DFT results

[r2SCAN+SOC] magnesium gallium aluminum fluoride MgGaAlF₆ (space group P312): spin splitting of the valence band = 1 meV, spin splitting of the conduction band = 0.00 meV
[r2SCAN+SOC] C₁₈H₁₀F₂N₂O (space group P-1): spin splitting of the valence band = 0.00 meV, spin-splitting coefficient αVB = 0.00 eV Å, spin splitting of the conduction band = 0.00 meV, conduction-band spin-splitting constant α = 0.00 eV Å
[r2SCAN+SOC] Bi₄(P₂S₆)₃ (space group P2₁/c): spin splitting of the valence band = 0.00 meV, spin-splitting coefficient αVB = 0.00 eV Å, spin splitting of the conduction band = 0.00 meV, conduction-band spin-splitting constant α = 0.00 eV Å
[r2SCAN+SOC] sodium lead indium chloride NaPb₂InCl₆ (space group R3): spin splitting of the valence band = 0.00 meV, spin splitting of the conduction band = 490 meV
[r2SCAN+SOC] cesium potassium indium chloride CsK₂InCl₆ (space group R3): spin splitting of the valence band = 7 meV, spin-splitting coefficient αVB = 0.09 eV Å, spin splitting of the conduction band = 0.00 meV
[r2SCAN+SOC] BiInS (space group C2/m): spin splitting of the valence band = 0.00 meV, spin-splitting coefficient αVB = 0.00 eV Å, spin splitting of the conduction band = 0.00 meV, conduction-band spin-splitting constant α = 0.00 eV Å
[r2SCAN+SOC] rubidium potassium mercury chloride Rb₂KHg₂Cl₇ (space group I4/mmm): spin splitting of the valence band = 0.00 meV, spin-splitting coefficient αVB = 0.00 eV Å, spin splitting of the conduction band = 0.00 meV, conduction-band spin-splitting constant α = 0.00 eV Å
[r2SCAN+SOC] K3ScV2O8 (space group P-3m1): spin splitting of the valence band = 0.00 meV, spin-splitting coefficient αVB = 0.00 eV Å, spin splitting of the conduction band = 0.00 meV, conduction-band spin-splitting constant α = 0.00 eV Å
[r2SCAN+SOC] Rb2AgMgCl5 (space group Cmc21): spin splitting of the valence band = 110 meV, spin-splitting coefficient αVB = 0.41 eV Å, spin splitting of the conduction band = 0.00 meV
[r2SCAN+SOC] C₁₃H₁₃FO₄ (space group P2₁): spin splitting of the valence band = 0.00 meV, spin splitting of the conduction band = 0.00 meV
[r2SCAN+SOC] barium strontium titanium oxide BaSrTiO₄ (space group I4mm): spin splitting of the valence band = 48 meV, spin splitting of the conduction band = 0.00 meV
[r2SCAN+SOC] chromium trioxide (CrO₃) (space group Pnma): spin splitting of the valence band = 0.00 meV, spin-splitting coefficient αVB = 0.00 eV Å, spin splitting of the conduction band = 0.00 meV, conduction-band spin-splitting constant α = 0.00 eV Å